Tl2MgNiAl10F36 (P3m1) by Boltzmann equation in r²SCAN -> fractional contribution of intermode tunnelling to κph at T = 300 K from the phonon Boltzmann equation in r2SCAN 35.05 %, r2SCAN average phonon linewidth-to-frequency ratio at 300 K 2.2 %
monoclinic Ag2Mg5Cd3I18 (C2, No. 5) by self-consistent phonons (a learned potential corrected by r²SCAN+rVV10, on DFT's structure as the potential relaxed it when warm) -> σ^A (300 K, SCPH, r²SCAN+rVV10-corrected ML potential) 0.37
NiGeO3 (P21/c), compare: mixture by DFT (PBEsol) -> GGA-PBEsol atomic volume 10.93 A^3/atom, E_f (PBEsol) -1.247 eV per atom, highest PBEsol on-site magnetic moment 1.54 Bohr magnetons
tetragonal CsNi2P2 (I4/mmm, No. 139) by DFT (r2SCAN) -> rms group velocity of electrons at the Fermi energy 6.41 10⁵ m/s, ωp (E ∥ a) 5.68 eV, plasma frequency for light polarized along b 5.68 eV, plasma frequency along the c axis 1.12 eV, plasma frequency anisotropy ωp,mid/ωp,min 5.1